DFT results

| formula | space group | system | method | volume [Å³/atom] |
|---|---|---|---|---|
| Au₆HfPd | C2/m | C2/m order with 50% unlike pairs | r2SCAN | 17 |